Calculated properties

Within MACE-MPA-0 (machine-learned potential), ZnTaNbN4 [Imma, no. 74] (remark: doubtful: the cell and its end members may not have kept one structure) is found to have an E_mix (ref. ZnTa2N4 and ZnNb2N4, both Fd-3m) of 0.326 meV/atom.